{"formula": "gas-phase reaction S(NEtMe)2 → S(NEtMe) + NEtMe", "xc": "CCSD(T)//PBE0-D3(BJ)", "remark": "not checked against measurements", "bond dissociation enthalpy at 298 K [kJ mol⁻¹]": 202.1}
{"formula": "adlayer of atomic C on Al-terminated γ-TiAl(110)", "case": "slab area 1.37 × 10⁻¹⁴ cm² per cell", "xc": "r²SCAN+rVV10//rev-vdW-DF2", "remark": "not checked against measurements; the slab's lower magnetic state isn't used", "mean reaction energy per adsorbate for forming the adlayer from CH4(g) and H2(g), at 0.7 nm⁻² [eV]": 1.34}
{"formula": "rhombohedral perovskite AlLaO3", "case": "lanthanum–oxygen divacancy, lowest formation energy configuration for each q", "xc": "DD-r²SCAN", "remark": "rough, as the host's stress is far from linear; not checked against measurements", "rate of change with pressure of ET − EV for the (0/-1) level [meV/GPa]": -3, "d(EC − ET)/dp, 0/-1 level [meV/GPa]": -5}
{"formula": "C2H2(a) → CHC(a) + H(a) on the Si-terminated (111) face of CoSi2", "xc": "harmonic transition-state theory on optB88-vdW//rev-vdW-DF2", "remark": "the same calculation in rev-vdW-DF2 missed its lab check on barriers", "log10 of the forward rate coefficient in s⁻¹ at 200 °C": -3.7, "log10 of the forward rate coefficient in s⁻¹ at 300 °C": -0.7, "log10 of the forward rate coefficient in s⁻¹ at 400 °C": 1.4, "base-10 logarithm of the per-site reverse rate constant in s⁻¹ at 300 °C and unit coverages": 5.8, "log10 γ at 300 °C, γ = reaction probability per gas-surface collision": 0.0}
{"formula": "the midpoint of the slip by 1/6[11-2] on (111) in a random fcc Al0.833Zn0.167 alloy", "case": "without segregation", "xc": "PBEsol on r²SCAN geometries", "remark": "not checked against measurements", "gamma-surface energy (GSFE) [mJ/m²]": 156}
{"formula": "Si2H6 adsorbed on Si-terminated NiSi2(111) precovered with 3.3 acac per nm²", "case": "1.54 nm² cell, acac: acetylacetonate", "xc": "rev-vdW-DF2", "remark": "this method missed its lab check on clean surfaces; the clean surface's cell may differ in width", "change in adsorbate binding energy from the clean surface (positive = weakened, negative = strengthened) [eV]": 0.06}
{"formula": "CHCH2OH* → CCH2OH* + H* on Co(0001)", "xc": "harmonic transition-state theory on r²SCAN+rVV10//rev-vdW-DF2", "remark": "the same calculation in rev-vdW-DF2 missed its lab check on barriers", "log10 of the forward rate coefficient in s⁻¹ at 200 °C": 9.1, "log10 of the forward rate coefficient in s⁻¹ at 300 °C": 9.9, "log10 of the forward rate coefficient in s⁻¹ at 400 °C": 10.5, "base-10 logarithm of the per-site reverse rate constant in s⁻¹ at 300 °C and unit coverages": 7.8}
{"formula": "anatase (TiO2)", "case": "Ge at the Ti position", "xc": "r²SCAN", "QTAIM charge of the Ge atom with the defect in the +2 charge state [e]": 2.60, "QTAIM charge of the Ge atom with the defect in the 0 charge state [e]": 2.60}
{"formula": "rutile TiO2 with 1 Mg for Ti and 2 Ta for Ti in 16 formula units", "case": "lowest arrangement found, stress-free, space group Cm, the ideal rutile cell's axes a ≤ b", "xc": "LDA", "remark": "not checked against measurements; the rutile cell can't hold a distortion that may lower it; functionals disagree on how polar it is; the cell is polar, so this may be a frozen ferroelectric's response; undoped rutile TiO2 comes out much too soft; includes local shifts around the defects", "ionic polarisation using formal charges [μC/cm²]": 1.5}
{"formula": "conversion of adsorbed Mo(CH3)Cl4 and adsorbed hydrogen into adsorbed MoCl4 and adsorbed CH4 on Mo(321)", "xc": "harmonic transition-state theory on optB88-vdW//rev-vdW-DF2", "remark": "the same calculation in rev-vdW-DF2 missed its lab check on barriers; the barrier may be far too high, as the path may not begin at the reactant's lowest pose", "log10 k_fwd (s⁻¹ per site, unit coverages) at 200 °C": -3.2, "log10 k_fwd (s⁻¹ per site, unit coverages) at 300 °C": -0.5, "log10 k_fwd (s⁻¹ per site, unit coverages) at 400 °C": 1.4, "base-10 logarithm of the per-site reverse rate constant in s⁻¹ at 300 °C and unit coverages": -3.8}
{"formula": "pristine InP (110) facet", "case": "C atom (bonded to 3 H and C) of intact adsorbed EtOH, adsorbate coverage of 0.68 per nm²", "xc": "HSE06 ΔSCF on r²SCAN+rVV10 geometries", "remark": "its lab check passed, but had no case like this", "C 1s XPS peak position on a binding-energy scale zeroed at the adsorbate-free surface's vacuum level and calibrated with one measured line [eV]": 290.24}
{"formula": "F on O's site in amorphous In-Ga oxide (In:Ga = 3:1)", "case": "at an O site originally bonded to Ga at 1.95 Å, In at 2.14 Å, In at 2.26 Å, In at 2.45 Å", "xc": "HSE", "remark": "a learned potential made the glass; not checked against measurements; one site in one model; includes a lasting rearrangement of the glass", "(-1/+1) level's depth below the conduction band minimum [eV]": -1.67}
{"formula": "ZnCu2Zr3", "sg": "Fd-3m", "case": "r²SCAN geometry", "xc": "LAK", "ρ₀λ product (constant mean free path approximation) [×10⁻¹⁶ Ω m²]": 18.2}
{"formula": "wurtzite GaN co-doped with Sr (25% of cation sites) and Zr (25% of cation sites)", "case": "0 GPa, Ga24Sr12Zr12N48 quasirandom supercell, single configuration", "xc": "GGA-PBEsol", "remark": "not checked against measurements", "longitudinal wave velocity along the c axis at constant electric displacement [km s⁻¹]": 5.50}
{"formula": "Ir(111)-(2×2) with 0.25 ML of O in fcc sites", "case": "N atom (bonded to 2 H and C, and to Ir of the surface) of intact adsorbed aniline, adsorbate coverage of 0.98 per nm²", "xc": "r²SCAN ΔSCF on r²SCAN+rVV10 geometries", "remark": "its lab check passed, but had no case like this; a bond of the surface opens", "N 1s binding energy (referenced to the Fermi level, calibrated to one measured line) [eV]": 400.31}
{"formula": "conversion of adsorbed CHCHCHO and adsorbed oxygen into adsorbed CCHCHO and adsorbed OH on Cu(111)", "xc": "optB88-vdW//rev-vdW-DF2", "remark": "the same calculation in rev-vdW-DF2 missed its lab check", "activation energy Ea (reference: reactants adsorbed separately) [eV]": 1.00}